Calculated properties

Within HSE, ordered Hg₀.₅Cd₀.₅S (#156) is found to have a theoretical least direct gap of 1.18 eV.

ScHfRh₂ (#225) was studied in r²SCAN, where its theoretical band gap equals 0.0 eV.

Within r²SCAN+rVV10, Sr₈PtN₄(011̄5) surface (#166) is found to have a surface energy of 0.7 J/m².

Within HSE, LiNd₆O₄(BO₃)₃F₂ (#15) (remark: 4f levels left out) is found to have a theoretical band gap of 6.0 eV.

chalcopyrite ZnGeP₂ (#122) was studied in HSEsol, where its static dielectric constant equals 11. In the lab, ZnGeP2 (I-42d) shows a static permittivity of 11.48 (chalcopyrite).

TbScGe (#139) was studied in GGA-PBEsol (remark: 4f moments left out; the magnetic order is undecided), where its largest atomic moment equals 0.12 μB, its magnetisation equals 0.07 T, its size of the spin polarisation at Fermi level equals 10 % and its lead of parallel spins over the best other order equals 2 meV per magnetic atom.

PbTi₂O₆ (#12) was studied in HSE, where its theoretical band gap equals 2.4 eV.

Within linear response in r²SCAN, Sc5GeS4 (I4/m) is found to have an electron-phonon coupling λ of 0.40.